HfF4 [P21/c]
functional: DFT (r2SCAN)
electron band mass: 2.70 m₀

orthorhombic CaPdAl [No. 74]
functional: DFT (r2SCAN)
average QTAIM atomic volume of Ca: 13.7 Å³
average QTAIM atomic volume of Pd: 27.0 Å³
average QTAIM atomic volume of Al: 17.3 Å³